rubidium silver rhodium hydride Rb2AgRhH6 (P-3m1, #164)
functional: OFR2
volume: 15.8 Å^3/atom

Ti2FeIr2PtAl2 (P-4m2, #115)
functional: MACE-MPA-0 (machine-learned potential)
lowest optical phonon frequency at Γ (imaginary shown as negative): 63.19 1/cm

ruthenium aluminum chloride RuAlCl6 (R-3m, #166), uniaxially strained by +1% along [0001]
functional: r2SCAN+rVV10
remark: not the ground state
mean transverse strain ε_trans: -0.224 %

In3NAs2 (P3m1), +2% biaxial strain in the (10-10) plane
functional: WC
density of electronic states g(E) within roughly 0.2 eV on either side of the Fermi level: 0.138 states/eV per atom

Ti2Mo2S5Te3 (P3m1, #156), uniaxially strained by +1.5% along [1-100]
functional: rVV10
calculated band-gap energy: 0.00 eV

Sr6SiGeO2 (Imm2, #44)
functional: AM05
volume: 25.3 Å^3/atom

Pd-Ag compound Pd5Ag (P4/mmm, #123)
functional: DFT-PBEsol
bulk resistivity at room temperature: 12.2 μΩ cm

zinc silver vanadium oxide ZnAgVO4 (I-4, #82)
functional: PET-OMat-S (machine-learned potential)
elastic modulus C44: 19.42 GPa
Poisson's ratio (Voigt–Reuss–Hill average): 0.329
isotropic aggregate V_P: 4.040 km/s
shear sound speed (polycrystalline): 2.041 km/s
Debye temperature derived from elastic moduli: 270.9 K